tetragonal BeCa2N2 (I4/mmm), C_N, 1 in 10; HSE06 (remark: doubtful: it includes the strain energy of another functional's geometry); substitutional energy: 4.2 eV
rhombohedral Sc8P3S4O (R-3m), B_S (site 1 of 2), 1 in 8; r²SCAN; substitutional energy: 2.7 eV
monoclinic WPO5 (C2/c), Se_O (site 3 of 3), 1 in 20; mBEEF (remark: doubtful: it includes the strain energy of another functional's geometry); substitutional energy: 4.3 eV
tetragonal Sn2GaMg9 (P4/mmm), In_Sn, 1 in 8; PET-MAD-S 1.6 (machine-learned potential); substitutional energy: 0.1 eV
rhombohedral V3TaTi4C4 (R3m), Zr_Ti (site 2 of 2), 1 in 8; OFR2 (remark: doubtful: it includes the strain energy of another functional's geometry); substitutional energy: 0.3 eV
trigonal Pb2MgS2Se (P3m1), Cl_Se, 1 in 4; r²SCAN+rVV10; substitutional energy: -0.3 eV
monoclinic Ga2Ag2Se3Te (C2), S_Se (site 1 of 2), 1 in 12; r²SCAN+D3(BJ); substitutional energy: -0.3 eV
ZnInAlTe4 (I-4), Hf substituting for In, 1 in 5; PBEsol; substitutional energy: 0.7 eV
CsAlTe2 (C2), Sb substituting for Te (4-fold site), 1 in 16; LDA (remark: doubtful: it includes the strain energy of another functional's geometry); substitutional energy: 1.7 eV
Cr3Si-type NiV3, Ti_Ni, 1 in 8; MACE-MPA-0 (machine-learned potential); substitutional energy: 1.1 eV
trigonal Zn7CdTe8 (P3m1), In_Zn (site 5 of 7), 1 in 21; r²SCAN; substitutional energy: 1.3 eV
Y3Sc2Sb3 (P63/mcm), Lu substituting for Y, 1 in 12; SevenNet-l3i5 (machine-learned potential); substitutional energy: 0.2 eV
CaYS2 (R-3m), Ta substituting for Ca, 1 in 7; PET-OMat-S (machine-learned potential); substitutional energy: 4.2 eV
rhombohedral Tl2SrO2 (R-3m), In_Tl, 1 in 14; LDA (remark: doubtful: it includes the strain energy of another functional's geometry); substitutional energy: -0.1 eV
triclinic Si5CGe4 (P1), Sb_Ge (site 4 of 4), 1 in 12; rSCAN (remark: doubtful: it includes the strain energy of another functional's geometry); substitutional energy: 1.0 eV
ilmenite-type magnesium metagermanate, Ti_Ge, 1 in 8; r²SCAN; substitutional energy: -4.2 eV
orthorhombic Zr4BN2 (Cmcm), O_N, 1 in 12; r²SCAN; substitutional energy: -1.7 eV
trigonal CaSrSi4 (P-3m1), Na_Ca, 1 in 4; r²SCAN; substitutional energy: 1.3 eV
rhombohedral Ga2ZnRuSc4 (R-3m), Ir_Ru, 1 in 4; r²SCAN+D3(BJ)-ATM; substitutional energy: -0.8 eV
Ti3Nb3Si4 (Amm2), Mn substituting for Ti (6-fold site), 1 in 9; HSE06 (remark: doubtful: it includes the strain energy of another functional's geometry); substitutional energy: 2.4 eV
2H-tungsten diselenide, C_Se, 1 in 16; r²SCAN+rVV10 (remark: doubtful: it includes the strain energy of another functional's geometry); substitutional energy: 3.1 eV
NbB2 (P-3m1), V substituting for Nb, 1 in 18; r²SCAN; substitutional energy: 0.2 eV
Cu3PS4 (I-42m), As substituting for P, 1 in 4; HSE06 (remark: doubtful: it includes the strain energy of another functional's geometry); substitutional energy: 0.8 eV
CaCu2As2 (Cmme), Ag substituting for Cu (5-fold site), 1 in 12; r²SCAN; substitutional energy: 0.6 eV